Computed values

When an ordered monolayer of the phosphonic acid C18H39O3P (R-PO(OH)2 → RPO3H* + ½ H2, R = octadecyl) on pristine (0001) facet of Co (molecules packed at 3.81 per nm², 1 to a cell) is calculated with rev-vdW-DF2, the number of gauche defects in the chains is 0 per cell, the average number of bonds anchoring the adsorbate to the surface is 3 per molecule and the average length of the bonds between the molecule's oxygen and surface cobalt is 2.12 Å.
When an ordered monolayer of the phosphonic acid C12H27O3P (R-PO(OH)2 → RPO3H* + ½ H2, R = dodecyl) on bare WC(0001), ending in W (3.9 molecules per nm², 2 per cell) is calculated with rev-vdW-DF2, the number of gauche defects in the chains is 0 per cell, the average number of bonds anchoring the adsorbate to the surface is 3 per molecule and the average length of the bonds between the molecule's oxygen and surface tungsten is 2.26 Å.
When an ordered monolayer of the amine C4H11N (R-NH2 → RNH2*, R = butyl) on clean rutile TiO<sub>2</sub> (110) surface (molecules packed at 5.23 per nm², 2 to a cell) is calculated with rev-vdW-DF2 (remark: sensitive to the slab's thickness; not every molecule is bonded to the surface), the number of gauche defects in the chains is 0 per cell, the average number of bonds anchoring the adsorbate to the surface is 0.5 per molecule and the N(molecule)–Ti(surface) bond length is 2.25 Å.
When an ordered monolayer of the amine C12H27N (R-NH2 → RNH2*, R = dodecyl) on pristine (111) facet of Rh (molecules packed at 4.6 per nm², 2 to a cell) is calculated with rev-vdW-DF2, the number of gauche defects in the chains is 0 per cell, the average number of bonds anchoring the adsorbate to the surface is 1 per molecule and the average length of the bonds between the molecule's nitrogen and surface rhodium is 2.16 Å.
When an ordered monolayer of the alkyne C14H26 (C-H* + R-C≡CH → C-CH=CHR*, R = dodecyl) on diamond(111), with one H on each top C atom (3.65 molecules per nm², 1 per cell) is calculated with rev-vdW-DF2, the number of gauche defects in the chains is 0 per cell, the average number of bonds anchoring the adsorbate to the surface is 1 per molecule and the bond length from the molecule's C to the surface's C is 1.53 Å.
We ran rev-vdW-DF2 on an ordered monolayer of the thiol C11H25NS (R-SH → RS* + ½ H2, R = 11-aminoundecyl) on uncoated NiAl(110) substrate (molecules packed at 3.46 per nm², 2 to a cell) and found that its number of gauche defects in the chains is 0 per cell, its average number of bonds anchoring the adsorbate to the surface is 2 per molecule, its average length of the bonds between the molecule's sulfur and surface nickel is 2.29 Å and its average length of the bonds between the molecule's sulfur and surface aluminum is 2.37 Å.
When an ordered monolayer of the amine C10H6F17N (R-NH2 → RNH2*, R = 1H,1H,2H,2H-perfluorodecyl) on clean wz-ZnO(10-10) surface (molecules packed at 1.99 per nm², 1 to a cell) is calculated with rev-vdW-DF2, the number of gauche defects in the chains is 0 per cell, the average number of bonds anchoring the adsorbate to the surface is 1 per molecule and the N(molecule)–Zn(surface) bond length is 2.07 Å.
We ran rev-vdW-DF2 on an ordered monolayer of the alkyne C14H26 (R-C≡CH → RCC* + ½ H2, R = dodecyl) on uncoated RuAl(110) substrate (molecules packed at 5.32 per nm², 2 to a cell) (remark: r2SCAN+rVV10's magnetism here may be an artefact) and found that its number of gauche defects in the chains is 0 per cell, its average number of bonds anchoring the adsorbate to the surface is 5 per molecule, its average length of the bonds between the molecule's carbon and surface aluminum is 2.21 Å and its average length of the bonds between the molecule's carbon and surface ruthenium is 2.11 Å.
When an ordered monolayer of the phosphonic acid C18H39O3P (R-PO(OH)2 → RPO3* + H2, R = octadecyl) on pristine (111) facet of Ag (molecules packed at 3.97 per nm², 2 to a cell) is calculated with rev-vdW-DF2, the number of gauche defects in the chains is 0 per cell, the average number of bonds anchoring the adsorbate to the surface is 6 per molecule and the average length of the bonds between the molecule's oxygen and surface silver is 2.36 Å.
When an ordered monolayer of the phosphonic acid C11H25O3P (R-PO(OH)2 → RPO3H* + H*, R = undecyl, H* on a surface anion) on uncoated AlN(10-10) substrate (molecules packed at 2.59 per nm², 2 to a cell) is calculated with rev-vdW-DF2 (remark: protons moved, so the layer isn't quite the equation's product), the number of gauche defects in the chains is 0 per cell, the average number of bonds anchoring the adsorbate to the surface is 2 per molecule and the average length of the bonds between the molecule's oxygen and surface aluminum is 1.75 Å.
We ran rev-vdW-DF2 on an ordered monolayer of the phosphonic acid C4H11O3P (R-PO(OH)2 → RPO3H* + H*, R = butyl, H* on a surface anion) on bare tetragonal SrTiO3(001), SrO-ended (3.3 molecules per nm², 1 per cell) (remark: protons moved, so the layer isn't quite the equation's product) and found that its number of gauche defects in the chains is 0 per cell, its average number of bonds anchoring the adsorbate to the surface is 5 per molecule and its average length of the bonds between the molecule's oxygen and surface strontium is 2.61 Å.
We ran rev-vdW-DF2 on an ordered monolayer of the thiol C8H18S (R-SH → RS* + H*, R = octyl, H* on a surface anion) on clean rutile GeO<sub>2</sub> (110) surface (molecules packed at 4.2 per nm², 3 to a cell) (remark: sensitive to the slab's thickness; not every molecule is bonded to the surface; protons moved, so the layer isn't quite the equation's product) and found that its number of gauche defects in the chains is 0 per cell, its average number of bonds anchoring the adsorbate to the surface is 0.67 per molecule and its average length of the bonds between the molecule's sulfur and surface germanium is 2.30 Å.